First-principles data

With r²SCAN, we obtain for the 18 O atoms (those within 4 Å of the defect) at an O vacancy holding two H (charge 0; as two H on metals; the missing O was bonded to 2 In, 1 Ga and 1 Zn; nearest metals Ga at 2.1 Å, In at 2.2 Å, Zn at 2.3 Å, In at 2.5 Å and Zn at 3.2 Å) in amorphous form of InGaZnO₄ (remark: not checked against measurements; a learned potential made the glass) a mean initial-state O 1s binding-energy shift (relative to the same atoms without the defect) of 0.00 eV.